Computed values

Within vdW-DF-cx, Zn2PBr (space group R3m) is found to have a V/N of 23.9 A^3/atom.
Within DFT-PBEsol, Hg3CdSeTe3 (space group P4/mmm) is found to have a formation energy of -0.11 eV/atom.
MoWSe4 (space group P2_1/m) (-2.4% uniaxial strain along [100]) was studied in PBE+D3(BJ), where its ΔE vs. the undeformed cell equals 7.180 meV/atom and its uniaxial normal stress (compression negative) equals -4.651 GPa.
SnWTe4 (space group P-6m2) was studied in rev-vdW-DF2, where its density of states N(E) averaged over approximately EF ± 0.2 eV equals 0.389 states/eV per atom.
NbCrS2O10 (space group P4) was studied in AM05, where its formation energy equals -1.68 eV/atom.
YLa3O6 (space group R-3) (-3% biaxial strain in the (0001) plane, other dimensions held) was studied in DFT (LDA) (remark: doubtful), where its hole conductivity effective mass (directional harmonic mean) equals 2.450 mₑ.
Within optB88-vdW, ZrO2 (space group C2/m) is found to have a conduction-band effective mass of 2.17 mₑ.
Within HSE06@PBE, LuGa3O6 (space group Cm) is found to have a calculated E_gap of 4.07 eV.